Calculated properties

We ran transition-state theory on HSE06-D3(BJ)//r²SCAN+rVV10 on the reaction O-H* + IiPr → O* and (IiPr·H)* (IiPr = 1,3-diisopropylimidazol-2-ylidene) on amorphous SiO2 film surface with an areal OH density of 4.1/nm² (1.45 nm² cell, gas at 10 Pa) (remark: r2SCAN+rVV10 missed its lab check on sticking probabilities; no saddle was found; one patch of a glass that a learned potential made; the reference surface relaxed to a lower form; the slab has a lower form) and found that its log10 of forward reaction events per site per second at 250 °C, disregarding the reverse reaction is 4.3.
When the reaction [S]* + HfCl4 → Cl* + [S]HfCl3* at a full inhibitor layer of 1,2-ethanedithiol (bound by ethanedithiol → C2H4* + 2 S* + H2; 2.0 per nm²) on bare tungsten(110) (1.48 nm² cell, gas at 10 Pa) is calculated with transition-state theory on rev-vdW-DF2//r²SCAN+rVV10 (remark: not checked against measurements; with estimated vibrations), the log10 of forward reaction events per site per second at 250 °C, disregarding the reverse reaction is 4.1.